Calculated properties

Crystal & Symmetry & Functional & Result \\
\hline
cubic Ge$_3$P$_4$ & P-43m & MACE-MPA-0 (machine-learned potential) & mean atomic volume 20.8 Å³ per atom \\
orthorhombic Ru$_2$PdAl$_3$ & Cmmm & SevenNet-l3i5 (machine-learned potential) & ΔE$_f$ -0.80 eV atom⁻¹ \\